Simulation summary

tetragonal Ta2Pd3Ru3Si4 (space group I4/mmm, #139) was studied in LDA (VWN), where its N(E) within ~0.4 eV of EF equals 0.648 states/eV per atom.
Within r2SCAN+rVV10, Zr3WSSe7 (space group Pm) is found to have a N(E) within ~0.4 eV of EF of 0.360 states/eV per atom.
Within MN15-L, orthorhombic SnGeC (space group F222, #22) is found to have a N(E) within ~0.4 eV of EF of 0.347 states/eV per atom.
Zr2TaRh9 (space group P-3m1) was studied in r2SCAN+SOC, where its N(E) within ~0.4 eV of EF equals 0.740 states/eV per atom and its energy relative to the composition-weighted average of TaRh3 and ZrRh3 in their Pm-3m forms equals -3.904 meV per atom.
tetragonal MgLa2GaN (space group P4/mmm, #123) was studied in r2SCAN+D3(BJ)-ATM+SOC, where its N(E) within ~0.4 eV of EF equals 0.406 states/eV per atom.
Within DFT-PBEsol, Sc4TiVPd6 (space group C2/m) is found to have a N(E) within ~0.4 eV of EF of 0.918 states/eV per atom, an electron spin polarization in an energy window around EF of 12.39 %, a Voigt–Reuss–Hill shear modulus of 28.56 GPa, a VRH-averaged elastic modulus E of 79.85 GPa, a highest Γ-point phonon frequency of the simulation cell of 250.9 1/cm and a largest atomic spin magnetic moment of 2.353 μ_B.
Within HLE17, monoclinic Ti2TaNbCu8 (space group C2/m, #12) (+2% biaxial strain in the (010) plane) is found to have a N(E) within ~0.4 eV of EF of 0.533 states/eV per atom.
Within DFT-r2SCAN, tetragonal NbNiGe (space group P4/nmm, #129) is found to have a N(E) within ~0.4 eV of EF of 0.707 states/eV per atom and a highest Γ-point phonon frequency of the simulation cell of 304.4 1/cm.
Within DFT (LDA), cubic Mg4ZnCd3Al4 (space group P-43m, #215) is found to have a N(E) within ~0.4 eV of EF of 0.365 states/eV per atom.
Sr2PdAlGa2 (space group P-6m2) was studied in DFT-r2SCAN, where its N(E) within ~0.4 eV of EF equals 0.571 states/eV per atom and its energy relative to the composition-weighted average of Sr2PdGa3 and Sr2PdAl3 in their P-6m2 forms equals -0.856 meV per atom.
tetragonal Fe2CoNiPd4P4 (space group I-42m, #121) (+4.5% shear strain between [100] and [001]) was studied in DFT-HSE06, where its N(E) within ~0.4 eV of EF equals 0.224 states/eV per atom, its strain-induced change in total energy equals 4.374 meV per atom and its shearing stress equals 2.595 GPa.
tetragonal MnIr3 (space group P4/mmm, #123) (+1.5% biaxial strain in the (110) plane) was studied in WC (remark: not the ground state), where its N(E) within ~0.4 eV of EF equals 1.022 states/eV per atom and its largest atomic spin magnetic moment equals 2.445 μ_B.
monoclinic Sc6As2PSe3 (space group C2/m, #12) was studied in DFT-r2SCAN, where its N(E) within ~0.4 eV of EF equals 0.404 states/eV per atom, its highest Γ-point phonon frequency of the simulation cell equals 310.1 1/cm and its energy relative to the composition-weighted average of Sc2AsSe and Sc2PSe in their P4/mmm forms equals -1.235 meV per atom.
BaCa3ZnAg (space group Imm2) was studied in DFT-HSE06, where its N(E) within ~0.4 eV of EF equals 0.753 states/eV per atom and its energy relative to the composition-weighted average of BaCa3Zn2 and BaCa3Ag2 in their P4mm forms equals 6.550 meV per atom.
trigonal Si3C (space group P3m1, #156) was studied in DFT-HSE06, where its N(E) within ~0.4 eV of EF equals 0.117 states/eV per atom.
LaPtAs (space group Cmcm) was studied in DFT-r2SCAN, where its N(E) within ~0.4 eV of EF equals 0.322 states/eV per atom.
cubic Sc4Si3 (space group I-43d, #220) was studied in DFT (LDA), where its N(E) within ~0.4 eV of EF equals 0.547 states/eV per atom.
Within PBEsol+SOC, tetragonal Mn2Pt3Cu (space group P4/mmm, #123) is found to have a N(E) within ~0.4 eV of EF of 0.669 states/eV per atom, a largest atomic spin magnetic moment of 3.363 μ_B and a maximum absolute site-resolved orbital moment m_orb of 0.045 μ_B.
monoclinic Nb3SeTe8 (space group C2/m, #12) (+2.25% shear strain between [100] and [010]) was studied in TM, where its N(E) within ~0.4 eV of EF equals 0.675 states/eV per atom.
Within DFT-r2SCAN, trigonal Hf3Ta2NbC6 (space group P-3m1, #164) is found to have a N(E) within ~0.4 eV of EF of 0.263 states/eV per atom.
Within DFT (LDA), Cu5Ge (space group P2/m) is found to have a N(E) within ~0.4 eV of EF of 0.306 states/eV per atom.
Within TASK, tetragonal CdPbSb2 (space group I-42d, #122) is found to have a N(E) within ~0.4 eV of EF of 0.101 states/eV per atom.
Within r2SCAN+SOC, TiSi4TaC6 (space group P3m1) (+2.4% biaxial strain in the (10-10) plane, other dimensions held) (remark: doubtful: the average over energy may be far from the value at the Fermi level itself, and can even change the other way) is found to have a N(E) within ~0.4 eV of EF of 0.174 states/eV per atom.
Within DFT-r2SCAN, tetragonal La2W4SiGe3C2 (space group I4mm, #107) (+1.6% uniaxial strain along [110], other dimensions held) is found to have a N(E) within ~0.4 eV of EF of 0.407 states/eV per atom, a strain-induced change in total energy of 5.342 meV per atom and a uniaxial stress (tension positive) of 6.230 GPa.
orthorhombic Ge (space group Cmmm, #65) was studied in DFT (LDA), where its N(E) within ~0.4 eV of EF equals 0.388 states/eV per atom and its highest Γ-point phonon frequency of the simulation cell equals 164.4 1/cm.
monoclinic In5Si (space group P2/m, #10) was studied in DFT-PBEsol, where its N(E) within ~0.4 eV of EF equals 0.476 states/eV per atom and its highest Γ-point phonon frequency of the simulation cell equals 212.9 1/cm.
tetragonal Ag4SnSb (space group P4mm, #99) was studied in rMS-RPBEl, where its N(E) within ~0.4 eV of EF equals 0.309 states/eV per atom.
half-Heusler ErPdSb was studied in LDA+U (remark: doubtful), where its N(E) within ~0.4 eV of EF equals 1.385 states/eV per atom and its electron spin polarization in an energy window around EF equals -95.67 %.
orthorhombic Hf6Nb2WIn3 (space group Cmmm, #65) was studied in DFT-PBEsol, where its N(E) within ~0.4 eV of EF equals 0.808 states/eV per atom, its Voigt–Reuss–Hill shear modulus equals 57.86 GPa, its VRH-averaged elastic modulus E equals 150.4 GPa, its VRH Poisson's ratio equals 0.299, its polycrystalline longitudinal sound velocity equals 4.047 km s⁻¹ and its polycrystalline transverse sound velocity equals 2.165 km s⁻¹.
Within DFT (LDA), Zr2HfNbSe8 (space group C2/m) (+1% biaxial strain in the (100) plane) is found to have a N(E) within ~0.4 eV of EF of 0.371 states/eV per atom.
tetragonal MoWFe6Si4 (space group I4/mmm, #139) was studied in DFT-PBEsol, where its N(E) within ~0.4 eV of EF equals 0.620 states/eV per atom, its Voigt–Reuss–Hill shear modulus equals 152.4 GPa, its VRH-averaged elastic modulus E equals 387.7 GPa, its highest Γ-point phonon frequency of the simulation cell equals 437.8 1/cm, its energy relative to the composition-weighted average of WFe3Si2 and MoFe3Si2 in their P4/mmm forms equals -0.594 meV per atom and its VRH Poisson's ratio equals 0.272.
Within DFT-HSE06, trigonal W3CrSi2C6 (space group P3m1, #156) is found to have a N(E) within ~0.4 eV of EF of 0.277 states/eV per atom, an electron spin polarization in an energy window around EF of 24.55 % and a largest atomic spin magnetic moment of 2.356 μ_B.